Simulation summary

1. HfSeTe (P3m1, trigonal), neutral Hf vacancy, 27 atoms/cell: DFT (LDA) density of states within about 0.4 eV of the Fermi level 0.326 states/eV per atom
2. Zr, (10-11) film, about 10 Å thick: DFT (r2SCAN) work function 3.8 eV
3. FeNiSi (Cmcm, orthorhombic): DFT-PBE (remark: not the ground state; doubtful: it includes the strain energy of another functional's geometry) energy of mixing from Fe2Si and Ni2Si in the I4/mmm structure 59.40 meV/atom
4. TiSi3C4 (P3m1, trigonal): PET-OMAD-S (machine-learned potential) lowest optical phonon at the zone centre (negative if imaginary) 116.4 cm⁻¹
5. NbWC2 (P4/mmm): DFT (r2SCAN) calculated band gap 0.0 eV
6. ordered W0.5Mo0.5S0.5Se1.5 (P3m1, trigonal), Ta atom occupying a W lattice site (next to 3 S and 3 Se), 1/6 substitution: PBE+D3(BJ) (remark: doubtful) net spin moment of the cell 0.200 μB, largest spin moment on one atom 0.036 μB
7. cubic cesium hexabromostannate (1 1 1), 18.7 Å thick film: vdW-DF-cx calculated band gap 1.4 eV
8. SrCdSbF (1 0 0) (P4/nmm, tetragonal), 4.4 Å thick film: GLLB-SC calculated smallest direct gap 1.383 eV